Computed values

| crystal | symmetry | system | theory | electron affinity χ [eV] |
|---|---|---|---|---|
| Ge1 Mg1 P2(110) slab | I-42d, tetragonal | top layer P, then MgGe, from the bulk band edges | hybrid DFT (HSE06) | 3.7 |